DFT results

- Ir2NiSi4Ta in No. 6: PW91 average DOS within approximately ±0.2 eV of the Fermi level 0.428 states/eV per atom
- AlO6Y3 in No. 8, (001) in-plane biaxial strain of +1.2%: PBEsol (remark: doubtful) hole effective mass (harmonic mean over directions) 2.931 m₀
- BGaP2 in No. 160, (0001) in-plane biaxial strain of -4.5%: PET-OMat-S+D3(BJ) (machine-learned potential) min. optical phonon freq. at Γ (imag. as negative) 131.2 cm-1
- Cl2Li5PS4 in No. 38: PBE hole effective mass (harmonic mean over directions) 1.497 m₀
- Ge2SeSn2Te3 in No. 8, uniaxial strain ε = +1.5% along [001]: r2SCAN electron effective mass 0.18 m₀
- ordered Ge2.5Si0.5N4 in No. 166, (0001) in-plane biaxial strain of -1.6%: PBEsol V/N 9 Å3/atom
- TiSiO4 (titanium orthosilicate) in No. 65: PBE (remark: doubtful) min. optical phonon freq. at Γ (imag. as negative) 25.90 cm-1, direction-averaged optical dielectric constant 5.748
- Cd4HgS2Te3 in No. 8, under biaxial strain of +2% in the (100) plane, other dimensions fixed: PBE average in-plane normal stress (+ tensile, − compressive) 1.672 GPa